DFT results

| Crystal | Space group | Theory | Magnetic moment [μB per atom] |
|---|---|---|---|
| Ac2AuIrO8 | P-1 | r2SCAN | 0.00 |
| Ba2NiCuSb2 | P-6m2 | r²SCAN+rVV10 | 0.02 |
| V12Sn3Si | Pmmm | r2SCAN | 0.00 |
| YFeRuSi2 | I-4m2 | r2SCAN | 0.00 |
| Cs2EuNb6Br18 | R-3 | r²SCAN+rVV10 | 0.26 |
| LiCdNp2O8 | C2/m | r2SCAN | 0.08 |
| TiFe4Pd | F-43m | r2SCAN | 1.54 |
| Mn8Ru | I4/mmm | r2SCAN | 0.01 |
| VCrNi14 | P4/mmm | r2SCAN | 0.51 |
| AgMnBr4 | C2/m | r²SCAN+U+rVV10 | 0.67 |
| HfZrCo4 | F-43m | r2SCAN | 0.68 |
| Li2NpMo2O10 | P-1 | r2SCAN | 0.07 |
| Hf4CoPt | I422 | r2SCAN | 0.00 |
| Na3CeNp2N6 | C2/m | r2SCAN | 0.00 |
| SrLa2Co | P-3m1 | r2SCAN | 0.10 |
| K4PdPtAs2 | C2/m | r²SCAN+rVV10 | 0.13 |